Calculated properties

r2SCAN run on Mg3TiAg4 (P4/mmm), on the lattice of Mg3ScAg4 finished: mean density of states in a window of roughly ±0.2 eV centred on EF = 0.588 states/eV per atom
PBEsol+SOC run on tetragonal VTiRh6 (No. 123) finished: mean density of states in a window of roughly ±0.2 eV centred on EF = 0.689 states/eV per atom
HISS run on tetragonal Pt5SnSi (No. 123) finished: mean density of states in a window of roughly ±0.2 eV centred on EF = 0.114 states/eV per atom
HSE06 run on tetragonal CaZnGa6 (No. 123) finished: mean density of states in a window of roughly ±0.2 eV centred on EF = 0.246 states/eV per atom
r2SCAN run on cubic ordered Zr0.5Hf0.5Zn2 (No. 216) finished: mean density of states in a window of roughly ±0.2 eV centred on EF = 1.157 states/eV per atom
PBEsol run on tetragonal Sc2IrPd (No. 123) finished: mean density of states in a window of roughly ±0.2 eV centred on EF = 0.490 states/eV per atom, mean carrier speed at the Fermi energy = 5.462 10⁵ m/s, G_Hill = 50.94 GPa, Young's modulus (Voigt–Reuss–Hill average) = 137.1 GPa, elastic tensor component C11 = 206.2 GPa, elastic tensor component C12 = 107.4 GPa
MS1 run on tetragonal MgSc3Pd2 (No. 123) finished: mean density of states in a window of roughly ±0.2 eV centred on EF = 0.654 states/eV per atom
PBEsol run on orthorhombic MnLi5 (No. 65), lattice fixed to that of MnPt5 finished: mean density of states in a window of roughly ±0.2 eV centred on EF = 0.632 states/eV per atom, spin polarisation near the Fermi level = -38.26 %, largest local magnetic moment (spin contribution) = 3.900 μB
r2SCAN+SOC run on IrCu3 (Pmmm), on the lattice of IrRh3 finished: mean density of states in a window of roughly ±0.2 eV centred on EF = 0.805 states/eV per atom, mean carrier speed at the Fermi energy = 3.227 10⁵ m/s
PBEsol run on rock-salt TiN (Fm-3m), -1.2% biaxial strain in the (111) plane finished: mean density of states in a window of roughly ±0.2 eV centred on EF = 0.393 states/eV per atom, mean carrier speed at the Fermi energy = 7.384 10⁵ m/s, Drude ħω_p (rms average over x, y and z) = 8.034 eV, ωp (basal plane) = 8.087 eV, c-axis Drude plasma frequency = 7.927 eV, ρ0λ averaged over transport directions = 5.863 10⁻¹⁶ Ω m² [lab value: unstrained TiN (Fm-3m): plasma energy 7 eV]
HSE06 run on Sc2WB6 (P6/mmm) finished: mean density of states in a window of roughly ±0.2 eV centred on EF = 0.085 states/eV per atom
HSE06 run on monoclinic PbGeSi (No. 12), lattice fixed to that of SnGeSi finished: mean density of states in a window of roughly ±0.2 eV centred on EF = 0.033 states/eV per atom
SCAN run on tetragonal BaMgPt2In (No. 119) finished: mean density of states in a window of roughly ±0.2 eV centred on EF = 0.457 states/eV per atom
optPBE-vdW run on hexagonal PdAlO2 (No. 194) finished: mean density of states in a window of roughly ±0.2 eV centred on EF = 0.134 states/eV per atom
r2SCAN run on tetragonal V3MoRu2 (No. 123) finished: mean density of states in a window of roughly ±0.2 eV centred on EF = 0.905 states/eV per atom, Drude ħω_p (rms average over x, y and z) = 4.041 eV, ωp (basal plane) = 4.217 eV, c-axis Drude plasma frequency = 3.665 eV, ρ0λ averaged over transport directions = 10.73 10⁻¹⁶ Ω m², bulk resistivity × MFP, basal plane = 9.617 10⁻¹⁶ Ω m²
HSE06 run on hexagonal MoRu3 (No. 194) finished: mean density of states in a window of roughly ±0.2 eV centred on EF = 0.795 states/eV per atom
r2SCAN+SOC run on orthorhombic TiTaNb2 (No. 47), lattice fixed to that of TiTaW2 finished: mean density of states in a window of roughly ±0.2 eV centred on EF = 1.411 states/eV per atom, mean carrier speed at the Fermi energy = 4.368 10⁵ m/s
rSCAN run on hexagonal Sc2TiB6 (No. 191) finished: mean density of states in a window of roughly ±0.2 eV centred on EF = 0.260 states/eV per atom
TASK run on trigonal InGa2PSb2 (No. 156), lattice fixed to that of InGa2PAs2 finished: mean density of states in a window of roughly ±0.2 eV centred on EF = 0.049 states/eV per atom
optB88-vdW run on Hf2AlC MAX phase (P63/mmc) finished: mean density of states in a window of roughly ±0.2 eV centred on EF = 0.302 states/eV per atom
SCAN run on FeGa (Pm-3m) finished: mean density of states in a window of roughly ±0.2 eV centred on EF = 0.963 states/eV per atom, mean carrier speed at the Fermi energy = 3.720 10⁵ m/s, spin polarisation near the Fermi level = -72.80 %, largest local magnetic moment (spin contribution) = 2.381 μB
r2SCAN+rVV10 run on tetragonal Li4NiZn3 (No. 123) finished: mean density of states in a window of roughly ±0.2 eV centred on EF = 0.373 states/eV per atom
rev-vdW-DF2 run on monoclinic InGa2NSb2 (No. 8) finished: mean density of states in a window of roughly ±0.2 eV centred on EF = 0.158 states/eV per atom
PBEsol run on rhombohedral Ga2AlBSb4 (No. 160) finished: mean density of states in a window of roughly ±0.2 eV centred on EF = 0.040 states/eV per atom, G_Hill = 33.84 GPa, Young's modulus (Voigt–Reuss–Hill average) = 85.29 GPa, elastic tensor component C11 = 104.1 GPa, elastic tensor component C12 = 35.71 GPa, elastic tensor component C13 = 31.49 GPa